First-principles data

TiWAlB6 [R3m]; r2SCAN; ρ 7.05 g/cc; energy above the convex hull of competing phases 56 meV atom⁻¹; energy of cohesion 6.38 eV per atom; DOS at the Fermi level 0.26 per eV per atom
Cs2NaSbI6 [P21/c]; r²SCAN+rVV10; ρ 4.44 g/cc; energy above the convex hull of competing phases 25 meV atom⁻¹; energy of cohesion 2.59 eV per atom
SD-Li2PO2N; r2SCAN; ρ 2.64 g/cc; energy above the convex hull of competing phases -7 meV atom⁻¹; energy of cohesion 4.89 eV per atom
PdSn7F32 [P4/mmm]; optB86b-vdW; ρ 4.85 g/cc; energy above the convex hull of competing phases 25 meV atom⁻¹
ScAlN2 [R-3m]; r2SCAN; ρ 4.23 g/cc; energy above the convex hull of competing phases 182 meV atom⁻¹; energy of cohesion 6.02 eV per atom
cubic perovskite KMgH3; r2SCAN; ρ 1.73 g/cc; energy above the convex hull of competing phases -17 meV atom⁻¹; energy of cohesion 2.27 eV per atom
SrTa4W3As2 [P4/mmm]; r2SCAN; ρ 13.88 g/cc; energy above the convex hull of competing phases 133 meV atom⁻¹; energy of cohesion 6.67 eV per atom; DOS at the Fermi level 0.62 per eV per atom
Pd9P [Cm]; r2SCAN; ρ 10.64 g/cc; energy above the convex hull of competing phases 45 meV atom⁻¹; energy of cohesion 4.22 eV per atom; DOS at the Fermi level 0.65 per eV per atom
Heusler ScNi2In; r2SCAN; ρ 7.65 g/cc; energy above the convex hull of competing phases 0 meV atom⁻¹; energy of cohesion 4.39 eV per atom; DOS at the Fermi level 0.58 per eV per atom
Lu4In2Se7 [Amm2]; r²SCAN+rVV10; ρ 6.79 g/cc; energy above the convex hull of competing phases 33 meV atom⁻¹; energy of cohesion 4.95 eV per atom
KGaBr4 [P212121]; r²SCAN+rVV10; ρ 3.52 g/cc; energy of cohesion 2.99 eV per atom
melilite-type Pb2ZnSi2O7; vdW-DF3-opt2; ρ 6.27 g/cc; energy above the convex hull of competing phases -8 meV atom⁻¹